Within optB88-vdW//rev-vdW-DF2, CH₂CCHC* + O* → CHCCHC* + OH* on Ru(0001) (remark: the same calculation in rev-vdW-DF2 missed its lab check) is found to have an activation energy relative to the separately adsorbed reactants of 1.64 eV.

the elementary step HF(ads) + O(ads) → OH(ads) + F(ads) on Ir(111) was studied in rev-vdW-DF2 (remark: this method missed its lab check; the top lies below the separated reactants or products), where its activation energy relative to the separately adsorbed reactants equals 0.11 eV.

the Langmuir–Hinshelwood step EtCp_ad + O_ad → cyclo[C(CHCH₃)CHCHCHCH]_ad + OH_ad on Rh(111) was studied in RPBE//rev-vdW-DF2 (remark: the barrier may be too low, as DFT didn't follow the whole path), where its activation energy relative to the separately adsorbed reactants equals 1.02 eV.

Within RPBE//rev-vdW-DF2, the elementary step MoO₂I₂* + Al* ⟶ MoO₂I* + AlI* on Al-precovered Mo(321) at 5.4 Al per nm² (in-plane cell area 1.11 nm²) (remark: it may split as it lands) is found to have an activation energy relative to the separately adsorbed reactants of 0.14 eV.